PET-OMat-S (machine-learned potential) gives the (100) surface of tetragonal Pd7ScAs2 (I4/mmm, No. 139) (6.0 Å film) a surface energy σ of 1.18 J/m².
DFT-LDA predicts that the (110) surface of tetragonal AgZr4 (I4/m, No. 87) (15.1 Å film) (remark: doubtful: it includes the strain energy of another functional's geometry) has a surface energy σ of 2.47 J/m².